clean ZnO(101̄0) (wurtzite), reaction SiH(NMe2)3 → SiH(NMe2)2* + NMe2* (dissociative adsorption), in-plane supercell area 1.34 nm² by r2SCAN+rVV10 (remark: crowded by its periodic images; the saddle may be that of another motion) → Bader charge of the reacting Zn atom at the transition state 1.24 e, Bader charge of the reacting O atom at the transition state -1.53 e, Bader charge of the reacting Si atom at the transition state 3.11 e, Bader charge of the reacting N atom at the transition state -1.13 e